Simulation summary

Ag8Hg4NiGe3O16 in P1, no. 1
functional: HSE06
calculated least direct gap: 0.87 eV

AgGa2PSe2 in I-4m2
functional: r2SCAN+rVV10
volume: 23 Å³ per atom

copper silicide CuSi in Immm, no. 71, dilute Sb impurity
functional: r²SCAN
heat of solution of Sb: 1.01 eV
heat of solution of Sb at saturation: 1.01 eV
change of volume by one atom of Sb: 12.3 Å³

Sr3Al2O6 (tristrontium aluminate) in P2_1, no. 4
functional: r2SCAN+rVV10
formation energy: -3.2 eV per atom
observed: Sr3Al2O6 (Pa-3): formation enthalpy = -844.79 kcal/mol (298 K)

barium aluminum silicide BaAl2Si2 in Pnma, no. 62, (001) face
functional: RPBE
adsorption energy of N by RPBE: -0.73 eV

barium nickel tantalum oxide Ba7NiTa16O48 in Cm, no. 8
functional: B3LYP
remark: the magnetic order is undecided
magnetic moment: 0.0 μB per atom

Ca6Pd5 intermetallic in Immm, no. 71
functional: r²SCAN
shear modulus: 22 GPa
Young's modulus: 58 GPa

Rb2Fe2TiMo6O24 in P-1, no. 2
functional: r2SCAN+U
density: 3.74 g/cm³
energy above competing phases: 0 meV/atom

Cu2Al2Se3S in C2, no. 5, Cd_Al
functional: the study of a defect (r2SCAN, against HSE06's band edges)
defect's formation energy in mid-gap, under the growth that favours it: 0.17 eV

bismuth tin telluride Bi2Sn3Te6 in R-3m, no. 166
functional: r²SCAN
density: 6.79 g/cm³
energy above competing phases: 0 meV/atom
cohesive energy: 2.80 eV/atom

TeSeO4 in Ima2, no. 46, Mn_Te
functional: r2SCAN, against HSE06's band edges
defect's donor level, below the conduction-band bottom: 4.11 eV
defect's acceptor level, above the valence-band top: 1.49 eV

calcium thorium arsenide CaTh2As3 in Immm, no. 71
functional: r2SCAN+rVV10
magnetic moment: 0.0 μB per atom

Sn4TeS3 (110) surface in Pmn2_1, no. 31
functional: r2SCAN+rVV10
semilocal electron affinity: 3.75 eV
semilocal ionisation energy: 4.32 eV

aluminum titanium oxide AlTi2O5 in Cmcm, no. 63
functional: HSE06
largest atomic moment: 0.62 μB
magnetisation: 0.00 T
lead of parallel spins over the best other order: -4 meV per magnetic atom

CuAlP2Se6 in R3
functional: the study of doping limits (r2SCAN+rVV10, against HSE06's band edges)
n-type doping limit below the conduction-band bottom: 1.29 eV

lithium tin sulfide Li2SnS3 in C2/c, no. 15
functional: r2SCAN+rVV10
bulk modulus: 48 GPa